First-principles data

r2SCAN meta-GGA predicts that one impact of a neutral 50 eV Ar atom on Si0.5Ge0.5(100)-(2×1), with one Cl on each dimer atom (incident at 75° from the normal, on a line that passes 1.85 Å from Cl 1.9 Å above the top and 1.08 Å from Cl 2.0 Å above the top, slab at 0 K, at the moment of the greatest force on the projectile) (remark: not checked against measurements; one trajectory, not a mean) has an E_pot relative to the resting slab plus the isolated projectile of 7.02 eV.

r2SCAN meta-GGA gives one impact of a neutral 25 eV Ar atom on β-Si3N4(0001) with 6.0 NH2 and 6.0 NH per nm², after 6.0 exchanges per nm² of NH2 for F (incident along the normal, on a line that passes 0.14 Å from H 0.7 Å above the top and 0.53 Å from N 0.2 Å below the top, slab at 0 K, at the moment of the greatest force on the projectile) (remark: not checked against measurements; one trajectory, not a mean) an E_pot relative to the resting slab plus the isolated projectile of 11.62 eV.

RPBE on r2SCAN geometries gives one impact of a neutral 15 eV Ar atom on clean Si(100)-p(2×2) asymmetric-dimer surface after addition of 13.5 F/nm² (normal incidence, aimed 0.1 Å from the highest Si atom, on a line passing 1.30 Å from F 0.8 Å above the top and 1.50 Å from F 0.6 Å above the top, slab at 0 K, at the moment of greatest force on the projectile) (remark: not checked against measurements; one trajectory, not a mean) an E_pot relative to the resting slab plus the isolated projectile of 8.28 eV.

r2SCAN+rVV10 on r2SCAN geometries gives one impact of a neutral 50 eV Ar atom on Ru(0001) without adsorbates (normal incidence, impact parameter 0.77 Å to a topmost Ru and 1.30 Å to a second Ru 2.0 Å below the top, T = 0 K, at maximum force on the projectile) (remark: not checked against measurements; one trajectory, not a mean) an E_pot relative to the resting slab plus the isolated projectile of 27.64 eV.